MgAg$_{2}$Al$_{2}$ (C2/m), at p = 1.5 GPa by r²SCAN+rVV10 → average volume per atom 16.9 Å³/atom